DFT results

crystal	space group	case	theory	remark	result
Al3NO3	R-3m, no. 166	C-for-N substitution, on 1 of 4 sublattice sites	PBE	doubtful	net spin magnetization integrated over the cell 1 Bohr magnetons
Cd2HgTe6Zn3	P3m1, no. 156	neutral Cd monovacancy (site 2 of 2), supercell size: 36 atoms	LDA	doubtful	net spin magnetization integrated over the cell 0.461 Bohr magnetons; largest atomic spin magnetic moment 0.103 Bohr magnetons
ordered Cd0.5Zn0.5S0.75Te0.25	P3m1, no. 156	Sb-for-Te substitution, on 1 of 4 sublattice sites	PBEsol	doubtful: the moment doesn't fit the electron count, so bands are partly filled on this k-mesh	net spin magnetization integrated over the cell 0.658 Bohr magnetons; largest atomic spin magnetic moment 0.259 Bohr magnetons
CdI2-type HfS2	-	Sb-for-Hf substitution, +3% biaxial strain in the (0001) plane, 1/9 doping	revPBE	doubtful: the moment doesn't fit the electron count, so bands are partly filled on this k-mesh	net spin magnetization integrated over the cell 0.691 Bohr magnetons; largest atomic spin magnetic moment 0.091 Bohr magnetons
FeNaO2	C2/m, no. 12	Pb-for-Na substitution, on 1 of 8 sublattice sites	r²SCAN	doubtful	net spin magnetization integrated over the cell 0.317 Bohr magnetons; largest atomic spin magnetic moment 4.037 Bohr magnetons
cubic perovskite CdF3Rb	-	neutral F monovacancy, supercell size: 40 atoms	PBE	doubtful: the moment doesn't fit the electron count, so bands are partly filled on this k-mesh	net spin magnetization integrated over the cell 0.750 Bohr magnetons; largest atomic spin magnetic moment 0.056 Bohr magnetons
H3ISr2	P-3m1, no. 164	neutral Cu interstitial, supercell size: 24 atoms	PBE	doubtful: the moment doesn't fit the electron count, so bands are partly filled on this k-mesh	net spin magnetization integrated over the cell 0.579 Bohr magnetons; largest atomic spin magnetic moment 0.047 Bohr magnetons
ordered In0.25Ga0.75Te	P3m1, no. 156	As-for-Te substitution (site 1 of 4), doped with 6.25% arsenic	PBEsol+D3(BJ)	doubtful	net spin magnetization integrated over the cell 0.000 Bohr magnetons; largest atomic spin magnetic moment 0.000 Bohr magnetons
ordered Li0.5Na0.5AgO	C2/c, no. 15	Co-for-Li substitution, on 1 of 4 sublattice sites	r²SCAN	doubtful: the moment doesn't fit the electron count, so bands are partly filled on this k-mesh	net spin magnetization integrated over the cell 2.969 Bohr magnetons; largest atomic spin magnetic moment 2.373 Bohr magnetons
ordered In0.5Al1.5O3	R3, no. 146	N-for-O substitution (4-fold site), doped with 16.7% nitrogen	RPBE	-	net spin magnetization integrated over the cell 1 Bohr magnetons; largest atomic spin magnetic moment 0.518 Bohr magnetons
Bi2NiS6Ti	R3, no. 146	Pb-for-Bi substitution (site 2 of 2), on 1 of 8 sublattice sites	PBEsol	not the ground state	net spin magnetization integrated over the cell 7 Bohr magnetons; largest atomic spin magnetic moment 1.032 Bohr magnetons
MgO3Zn2	P3m1, no. 156	N-for-O substitution (next to 3 Mg and 1 Zn), doped with 8.33% nitrogen	PBE	-	net spin magnetization integrated over the cell 0.999 Bohr magnetons; largest atomic spin magnetic moment 0.450 Bohr magnetons
ordered Ge0.5Si2.5N4	I-4, no. 82	Al-for-Si substitution (site 2 of 2), on 1 of 10 sublattice sites	LDA	-	net spin magnetization integrated over the cell 0.999 Bohr magnetons; largest atomic spin magnetic moment 0.085 Bohr magnetons
HgNa4P2	R-3m, no. 166	Sn-for-P substitution, on 1 of 8 sublattice sites	WC	doubtful: the moment doesn't fit the electron count, so bands are partly filled on this k-mesh	net spin magnetization integrated over the cell 0.778 Bohr magnetons; largest atomic spin magnetic moment 0.119 Bohr magnetons
MoSSe	P-6m2	Sb substituting for Mo (next to 6 S), 1 in 8	HSEsol	doubtful	net spin magnetization integrated over the cell 0.500 Bohr magnetons; largest atomic spin magnetic moment 0.094 Bohr magnetons
willemite-II N4Si3	-	neutral Si monovacancy, supercell size: 28 atoms	PBE	-	net spin magnetization integrated over the cell 4 Bohr magnetons; largest atomic spin magnetic moment 0.444 Bohr magnetons